TiVSn$_{2}$S$_{8}$ (space group #164), -1.2% biaxial strain in the (0001) plane | DFT-LDA | magnetic moment: 0.08 μB per atom
LiMgFeO$_{3}$ (space group #44) | rSCAN | magnetic moment: 0.00 μB per atom
Ti$_{3}$CrCN (space group #38), on the lattice of Ti3MoCN | DFT (PBEsol) | magnetic moment: 0.09 μB per atom
Fe$_{4}$Pd$_{3}$ (space group #139) | mBEEF | magnetic moment: 1.88 μB per atom